Simulation summary

formula & space group & system & method & total spin magnetic moment of the cell [μ_B] & maximum local spin moment [μ_B] \\
\hline
Na14Mn2O9 & P-3 & neutral O vacancy (site 2 of 3), 25-atom cell & GGA-PBEsol & 10 & 4.081 \\